Compound; Symmetry; System; Method; Remark; Result
molybdenum phosphide (MoP); P-6m2, #187; vacancy-assisted Sn migration, at a Mo lattice site with a paired Mo vacancy, rich limits bounded by the pure elements or by spontaneously forming vacancies, no competing compounds included; optB86b-vdW on r2SCAN geometries; "the same calculation in r2SCAN missed its lab check; a structure wasn't relaxed in its final electronic state; an upper bound; diffusion in real samples may be far faster"; "diffusion activation energy at the equilibrium vacancy concentration under Mo-rich conditions 5.46 eV; diffusion activation energy at the equilibrium vacancy concentration under P-rich conditions 4.09 eV"
titanium silicide (TiSi2); Cmcm, #63; vacancy-assisted Zn migration, Si-site substitution plus Si vacancy, a < c < b cell convention, element-rich limits at the elemental phases or spontaneous vacancy onset, ignoring other compounds; optB86b-vdW on r2SCAN geometries; "the same calculation in r2SCAN missed its lab check; diffusion in real samples may be far faster"; "diffusion activation energy at the equilibrium vacancy concentration under Ti-rich conditions 0.82 eV; diffusion activation energy at the equilibrium vacancy concentration under Si-rich conditions 1.67 eV"